| Formula | Space group | Case | Theory | Calculated energy gap [eV] |
|---|---|---|---|---|
| Ag5Al3 | R3m | (11-20) surface, 5.8 Å film | DFT-PBEsol | 0.0 |
| Li2PbF6 (lithium hexafluoroplumbate(IV)) | P-31m, no. 162 | (11-20) facet, 7.6 Å thick | DFT (LDA) | 0.2 |